| Crystal | Symmetry | System | Functional | Result |
|---|---|---|---|---|
| CoMn9Re4 | P63/mmc, hexagonal | - | GGA-PBE | magnetization M 1.84 μB per atom |
| C2H12In2N2 | P21/c, monoclinic | - | r²SCAN+D3(BJ) | theoretical density 2.534 g cm⁻³; ⟨d_NN⟩ 1.285 Å; length of lattice vector a 5.017 Å; b-axis length 7.243 Å; mean bond length between the In site and its 2 nearest neighbours 1.751 Å |
| C28H14I2N4 | P-1 | - | rVV10 | volume 11.1 Å3/atom |
| ZrSn2O4 | P42/mbc, tetragonal | - | GGA-PBEsol | C44 20.81 GPa |
| Rb2MnBr4 | Fmmm | -2% uniaxial strain along [001] | SevenNet-l3i5 (machine-learned potential) | volume 35.5 Å3/atom |
| Ti2YN3 | I4/mmm, tetragonal | - | r²SCAN | length of lattice vector a 3.192 Å; unit-cell parameter c 13.31 Å; theoretical density 5.549 g cm⁻³; ⟨d_NN⟩ 2.091 Å; minimum first-shell distance around Y 2.257 Å; distance from yttrium to the furthest atom in its first coordination sphere 2.348 Å |
| FeMnTi2 | P4/mmm, tetragonal | 67% unlike-species pairs, P4/mmm ordering | GGA-PBEsol | magnetization M 0.10 μB per atom |
| AlGa2PSe3 | Cm, monoclinic | - | HSE | theoretical VBM–CBM gap 1.49 eV |